DFT results

With r²SCAN, we obtain for S on Ge's site in diamond-cubic Ge [Fd-3m] (neutral) (remark: rough, as its electronic state depends on the k-points; sensitive to a small gap between the defect's levels) an on-site IFC of S (softest axis) of 3.3 eV/Å², a middle eigenvalue of the on-site force-constant matrix of S of 3.3 eV/Å² and an on-site spring constant k_max of sulfur in the direction of greatest stiffness of 5.2 eV/Å².